- BaZn3P3 in Pm-3n: r2SCAN interband contribution to ε2 at 3 eV 7.3, interband contribution to ε2 at 5 eV 7.4
- Pd9Au2Zn in P4/mmm: r2SCAN interband contribution to ε2 at 0.5 eV 72, interband contribution to ε2 at 0.75 eV 47, interband contribution to ε2 at 1 eV 33, interband contribution to ε2 at 1.25 eV 29, interband contribution to ε2 at 1.5 eV 23, interband contribution to ε2 at 2 eV 17
- Cu5S4 in I-42m, No. 121: r2SCAN interband contribution to ε2 at 3 eV 2.4, interband contribution to ε2 at 5 eV 4.5
- PdRu4Ti5 in P4/mmm, No. 123: r2SCAN interband contribution to ε2 at 0.5 eV 49, interband contribution to ε2 at 0.75 eV 37, interband contribution to ε2 at 1 eV 29, interband contribution to ε2 at 1.25 eV 24, interband contribution to ε2 at 1.5 eV 20, interband contribution to ε2 at 2 eV 29